DFT results

4H-SiC, C–Si defect pair (C_Si–Si_C), 4H polytype, charge 0, Cs symmetry, local vibrational mode: the 4th highest of 4, mainly a stretch of C-C, in a phonon gap | r2SCAN meta-GGA (remark: its lab check passed, but had no case like this) | harmonic wavenumber: 698 cm-1 | harmonic wavenumber (¹³C in place of ¹²C at the defect's C): 696 cm-1 | harmonic wavenumber (¹³C in place of ¹²C at a C 1.67 Å from the defect's C): 682 cm-1
interstitially incorporated Ga in amorphous Si3N4, charge q = +1, average of all cells | r²SCAN+rVV10 on r²SCAN geometries (remark: not checked against measurements; a learned potential made the glass; an electronic state is unsure; the guest binds to a flaw of the glass in some cells; a lower path may be missing) | barrier to migrate 10 Å from its lowest site: 4.63 eV
amorphous In-Ga-Zn oxide (In:Ga:Zn = 1:1:4), Zn atom (bonded to 4 O; 3.24 Å from the defect) at an O vacancy (charge 0; the missing O was bonded to 1 In, 1 Ga and 1 Zn; nearest metals In at 1.9 Å, Zn at 2.0 Å, Ga at 2.0 Å, Zn at 3.2 Å and Zn at 3.3 Å) | HSE06 on r²SCAN geometries (remark: such values missed their lab check; a learned potential made the glass; it may ionize in a larger cell) | quadrupole coupling C_Q of ⁶⁷Zn: 8.2 MHz
Si nitride Si-N bond cleavage by HF2⁻ (Si(NH2)2(OH)-NHSiH3 cluster, aqueous phase), associative attack at 1 molar etchant, with 3 more water molecules included explicitly | ωB97M-V/C-PCM//B3LYP-D4 (remark: this method missed its lab check; probably overstates the barrier, as another protonated group would leave first; ωB97M-V's Si-N barriers are far below those from measured etch rates) | Gibbs energy barrier at 25 °C (largest rise from the reactants or any minimum reached first): 76.7 kJ/mol | log10 of the Eyring rate per bond in s⁻¹ (25 °C, 1 mol/L of etchant): -0.6
a-WO3 surface (4.1 OH nm⁻²) representing the native oxide of tungsten, reaction pyridine → C5H4N* + H* (by C-H scission), 10 Pa gas pressure, 1.46 nm² cell | transition-state theory on HSE06-D3(BJ)//r²SCAN+rVV10 (remark: r2SCAN+rVV10 missed its lab check on sticking probabilities; a lower path may exist; one patch of a glass that a learned potential made; with estimated vibrations) | log10 of the rate constant of the reaction from the adsorbed state in s⁻¹ (250 °C): -12.9
non-crystalline In–Ga–Zn oxide with [In]:[Ga]:[Zn] = 3:2:1, In atom (bonded to 6 O; 3.96 Å from the defect) at interstitial H (charge -1; as H on metal; nearest metals In at 1.9 Å, In at 2.0 Å, Ga at 2.8 Å, Ga at 3.0 Å and In at 3.5 Å) | LAK on r²SCAN geometries (remark: such values missed their lab check, which had only other elements; a learned potential made the glass; the structure isn't a minimum in HSE06; usually not the lowest form at this charge) | quadrupole coupling C_Q of ¹¹⁵In: 215 MHz
subsurface H_i in Pt(111), 7 H* per cell, areal density 14.8 nm⁻², weakest-binding one moved to its minimum-energy site 2.15–4.3 Å under the surface, other H* staying adsorbed | rev-vdW-DF2 | vibrational frequency of H in the fixed host (lowest of three modes): 923 cm⁻¹ | vibrational frequency of H in the fixed host (middle of three modes): 944 cm⁻¹ | vibrational frequency of H in the fixed host (highest of three modes): 958 cm⁻¹
ReAl12 (No. 204), at the r2SCAN equilibrium geometry | LAK | ballistic conductance per area (across the (001) plane): 0.300 ×10¹⁵ S/m² | ballistic conductance per area (across the (110) plane): 0.316 ×10¹⁵ S/m² | ballistic conductance per area (across the (111) plane): 0.314 ×10¹⁵ S/m²
w-GaN:(Be,O) with Be substituting 2.08% of cations and O substituting 2.08% of anions, unstressed, disorder represented by a single Ga47BeN47O quasirandom cell | r2SCAN meta-GGA (remark: not checked against measurements) | static permittivity perpendicular to c (at fixed strain): 9.72 | static permittivity along c (at fixed strain): 10.62
amorphous HfO2/amorphous In3GaZn2O8 heterostructure, interface #2 | TASK (remark: one small model of the interface; the same calculation in HSE06 missed its lab check) | valence band offset (VBM of amorphous In3GaZn2O8 less that of amorphous HfO2): 0.15 eV | conduction band offset (CBM of amorphous HfO2 less that of amorphous In3GaZn2O8): 3.10 eV
non-crystalline In–Ga–Zn oxide with [In]:[Ga]:[Zn] = 5:1:6, In atom (bonded to 5 O; 3.45 Å from the defect) at interstitial H (charge -1; as H on metal; nearest metals Zn at 1.6 Å, Zn at 1.7 Å, In at 2.7 Å, In at 3.4 Å and Ga at 3.6 Å) | r2SCAN meta-GGA (remark: such values missed their lab check, which had only other elements; a learned potential made the glass; usually not the lowest form at this charge; includes a lasting rearrangement of the glass) | quadrupole coupling C_Q of ¹¹⁵In: 365 MHz | field-gradient asymmetry η: 0.44
ZnO, Si–vacancy defect pair (Si_Zn–V_Zn), most favourable atomic arrangement for each defect charge | HSEsol (remark: not checked against measurements) | relaxation volume (charge +1, Fermi level at the valence band top): -0.3 Å³ | relaxation volume (charge +1, Fermi level at the conduction band bottom): 2.1 Å³ | slope of the formation energy with tensile biaxial strain in the (001) plane (charge +1, Fermi level at the valence band top): -30 meV/% | slope of the formation energy with tensile strain under uniaxial stress along [100] (charge +1, Fermi level at the valence band top, minimum over orientations): -33 meV/% | slope of the formation energy with tensile strain under uniaxial stress along [100] (charge +1, Fermi level at the valence band top, maximum over orientations): 14 meV/%
gas-phase dissociative electron attachment e⁻ + GaMe3(PMe3) → GaMe2(PMe3)⁻ + CH3 | r²SCAN-D4//ωB97X-D3(BJ) (remark: not checked against measurements) | thermochemical threshold energy at 0 K: 2.59 eV
hydroxylated monoclinic HfO2(-111) surface (2.3 terminal OH/nm², 2.3 bridging OH/nm²), O atom (bonded to C, and to Hf of the surface; one of 2 alike) of intact adsorbed tricarbonyl(2,3-dimethylbutadiene)ruthenium, coverage = 0.76/nm2 | HSE06 ΔSCF on r²SCAN+rVV10 geometries (remark: not checked against measurements) | core-level O 1s binding-energy shift (relative to O bonded to C in gaseous Ru(dmbd)(CO)3): -0.02 eV
Al-terminated θ-CuAl2(110) / 3 atomic planes of Ta-terminated rock-salt TaN(111) / Al-terminated θ-CuAl2(110) junction, stacking sequence from the bottom, 3:7:3 surface-cell match, coherency strain at most 2.1%, relative azimuthal rotation of close-packed rows between neighbours 17° then 17° | PBEsol + Landauer transport (remark: the same calculation in r2SCAN missed its lab check on sharp joins of pure metals; an idealized interface; a layer is distorted or partly rebuilt; may not be converged) | specific resistance: 2.04 fΩ m² | mean electron reflection probability: 65.2 % | Landauer conductance per area: 0.3189 ×10¹⁵ S/m²
HNMe2 adsorbed on GaN(0001), with OH on three in four of the top Ga atoms and H2O on the rest, intact molecule, surface coverage 0.95 nm^-2 | RPBE-D3//r²SCAN+rVV10 (remark: not checked against measurements; the slab has an unscreened polarization field; the surface is metastable, as it has a lower form; at best metastable, as a reacted form is lower in r2SCAN+rVV10) | adsorption energy (negative if bound): -0.69 eV
H-transfer step from adsorbed AlH2 to the W(110) surface, AlH2* → AlH* + H* | harmonic transition-state theory on optB88-vdW//rev-vdW-DF2 (remark: the same calculation in rev-vdW-DF2 missed its lab check on barriers) | log10 of the forward rate constant in s⁻¹ (200 °C): 12.3 | log10 of the forward rate constant in s⁻¹ (300 °C): 12.5 | log10 of the forward rate constant in s⁻¹ (400 °C): 12.6 | log10 of the backward rate constant in s⁻¹ (300 °C, per site at unit coverages): 11.7
gas-phase reaction Hf(CH3O)3Cp + B(OH)(OSiH3)2 → Hf(OB(OSiH3)2)(CH3O)3 + CpH, second reactant: a molecular model of boron's hydroxyl; surface modeled: silica | PBE0-D3(BJ)//ωB97X-D3(BJ) (remark: not checked against measurements) | reaction enthalpy at 298 K: 0.9 kJ/mol
amorphous In-Ga-Zn oxide (In:Ga:Zn = 4:1:1), O atom (bonded to 2 In and 2 Zn; 2.26 Å from the defect) at interstitial H (charge -1; as a hydroxyl; nearest metals Ga at 2.5 Å, Zn at 2.7 Å, In at 2.7 Å, Zn at 3.1 Å and In at 3.2 Å) | HSE06 on r²SCAN geometries (remark: such values missed their lab check; a learned potential made the glass; it may ionize in a larger cell; metals trap two of the electrons, and in HSE06 such forms are almost never as stable as charge +1) | quadrupole coupling C_Q of ¹⁷O: -1.79 MHz
Si–N bond-breaking step in wet etching of silicon nitride by aqueous HF (SiH-NH at one corner of a Si4(NH)6 cage cluster, H at the others), associative attack at 1 molar etchant, with 3 more water molecules included explicitly | ωB97M-V/SMD//B3LYP-D4 (remark: this method missed its lab check) | electronic energy of the reactant complex relative to the separated reactants: -50.8 kJ/mol | electronic energy of the first transition state relative to the separated reactants (Si-F forms): -46.1 kJ/mol | electronic energy of the intermediate relative to the separated reactants (adduct): -110.0 kJ/mol | electronic energy of the second transition state relative to the separated reactants (Si-N breaks): -108.9 kJ/mol | electronic energy of the product complex relative to the separated reactants: -177.0 kJ/mol
bare Ru(0001), surface Ru atom (bonded to 9 Ru, and to 2 C of the adsorbate; 0.1 Å above the adsorbate-free surface's top heavy atom) beside intact adsorbed C2H4, coverage 0.99 per nm² | PBEsol ΔSCF on r²SCAN+rVV10 geometries | core-level Ru 3d5/2 binding energy (from the Fermi level, calibrated to one measured line): 279.88 eV | core-level Ru 3d5/2 binding-energy shift (relative to the substrate's own line): -0.11 eV
CH2CHCHCH2* + O* -> CH2CHCHCH* + OH* on Rh (111) | rev-vdW-DF2 (remark: this method missed its lab check) | activation barrier from the separately adsorbed reactants: 1.40 eV
Si36O75H6 model of amorphous SiO2 with a 1:6 OH-to-Si ratio, one Xe atom | transition-state theory on r²SCAN+rVV10 (remark: not checked against measurements; the glass is a bond-switching model; uncertain by an order of magnitude or more; a real film may be far more permeable) | log10 of the permeability in mol/(m s Pa) (dilute gas, 25 °C, median over 5 cells): -44.6 | log10 of the permeability in mol/(m s Pa) (dilute gas, 200 °C, median over 5 cells): -33.3 | log10 of the permeability in mol/(m s Pa) (dilute gas, 400 °C, median over 5 cells): -27.5
α-quartz SiO2 (P3221), C on O's site next to Zr on Si's site, charge +2 | r2SCAN meta-GGA | Bader charge of O (one atom 1.8 Å from the defect's centre): -1.29 e | Bader charge of O (one atom 1.9 Å from the defect's centre): -1.38 e | Bader charge of O (one atom 2.1 Å from the defect's centre): -1.37 e | Bader charge of Si (one atom 2.6 Å from the defect's centre): 3.11 e | Bader charge of O (one atom 2.7 Å from the defect's centre): -1.61 e | Bader charge of O (mean over 4 atoms 3.4 Å from the defect's centre): -1.60 e
Al2O3 on Al0.25Ga0.75N(0001), Al atom (bonded to 4 O at 1.74 to 1.79 Å; 2.2 Å from the defect's centre; 4.8 Å into the amorphous Al2O3 from the interface at the Ga face (0001) of Al0.25Ga0.75N) at an O vacancy (charge +2; 3.9 Å into the amorphous Al2O3 from the interface at the N face (000-1) of Al0.25Ga0.75N) in a stack | PBEsol ΔSCF on HSE06 geometries (remark: atoms' shifts narrowly missed their lab check; one small model of the interface; the glass has partly ordered; includes a wider rearrangement of the stack; atoms move off their sites; the frozen core made Al's shifts 12% off in test molecules) | core-level Al 2p binding-energy shift (relative to the same atom without the defect): 0.84 eV | initial-state part of the Al 2p shift (relative to the same atom without the defect): 0.78 eV | final-state (screening) part of the Al 2p shift (relative to the same atom without the defect): 0.06 eV
ThCr2Si2-type BaRu2As2 (No. 139), at the r2SCAN equilibrium geometry | LAK | mean Fermi velocity: 4.90 ×10⁵ m/s
a-InGaZnO4 obtained at a quenching rate of 3 K ps⁻¹, O atom (bonded to 2 In and 1 Ga at 1.97 to 2.10 Å), pristine, quenched model 3 | r²SCAN with semicore states (remark: such values missed their lab check; a learned potential made the glass) | quadrupole coupling C_Q of ¹⁷O: 4.43 MHz
product complex of the gas-phase abstraction Rh(acac)(cod) + OH → Rh(cyclo[CH2CH2CHCHCH2CHCHCH])(acac) + H2O, doublet; acac: acetylacetonate, cod: 1,5-cyclooctadiene | ωB97X-D3(BJ) | C-H distance (bond that the reaction breaks): 3.10 Å | C-H Mayer bond order (bond that the reaction breaks): 0.00 | O-H distance (bond that the reaction forms): 0.98 Å | O-H Mayer bond order (bond that the reaction forms): 0.99
the aqueous oxidation of the Si-H bond of Si(OH)-H on an edge of a ten-atom cage cut from silicon and capped with H, as on a (100) face (a cluster model of silicon) by H2O2, 3 further explicit waters, etchant at 1 mol/L, multistep oxidation | ωB97M-V/C-PCM//B3LYP-D4 (remark: this method missed its lab check; the change with temperature is unreliable) | log10 of the Eyring rate per bond in s⁻¹ (80 °C, 1 mol/L of etchant): -7.7
amorphous form of In2O3, O atom (bonded to 3 In; to 4 In without the defect; 3.21 Å from the defect) at an O vacancy (charge +2; the missing O was bonded to 4 In; nearest metals In at 2.2 Å, In at 2.5 Å, In at 2.9 Å, In at 3.0 Å and In at 3.6 Å) | r2SCAN meta-GGA (remark: not checked against measurements; a learned potential made the glass; without the cell's charged background, about 0.2 eV higher per unit of positive charge; with the core hole its sign may differ) | initial-state O 1s binding-energy shift (relative to its element's mean in the defect-free film): 0.01 eV | initial-state O 1s binding-energy shift (relative to the same atom without the defect): -0.12 eV
oxygen vacancy in amorphous Ga–Zn–O (Ga:Zn = 5:1), 174-atom supercell, sample 5, EF at the CBM, referenced to ½O2 | DD-PBE0 (remark: a learned potential made the glass; not checked against measurements) | formation energy at the most stable site (charge +2): 4.51 eV | formation energy at the most stable site (charge 0): 2.65 eV
ICN → CN + I (gas phase), parent molecule: cyanogen iodide | r²SCAN-D4//ωB97X-D3(BJ) (remark: not checked against measurements) | bond dissociation energy at 0 K: 3.33 eV